{"compound": "InGaZnO₄ in a low-density amorphous state at 5.53 g/cm³", "system": "O atom (bonded to 1 In and 2 Zn; 3.33 Å from the defect) at interstitial H (charge -1; as H on metal; nearest metals Ga at 1.7 Å, Zn at 1.8 Å, Zn at 2.1 Å, Zn at 3.3 Å and Ga at 3.7 Å)", "method": "HSE06 on r2SCAN geometries", "remark": "such values missed their lab check; a learned potential made the glass; usually not the lowest form at this charge; includes a lasting rearrangement of the glass", "quadrupole coupling C_Q of ¹⁷O [MHz]": 4.43}